Q: What does DFT-PBEsol give for the Co-Ni-Cu-Pt compound Co₂Ni₄Cu₃Pt (C2, no. 5)?
A: The DOS near EF (about ±0.4 eV) is 1.176 states/eV per atom, the spin polarisation of the electronic states near the Fermi level is -49.73 %, the largest local spin magnetic moment μ_spin is 1.684 μB and the CoNi₂Cu₂–CoNi₂Pt₂ mixing energy (Imm2 endmembers as reference) is -8.223 meV/atom.

Q: What does DFT-PBEsol give for the v_Al⁰ defect (site 2 of 5) in Al₅As₂Sb₃ (Cm, no. 8) (70-atom cell, from the pure elements)?
A: The formation energy E_f is 3.26 eV.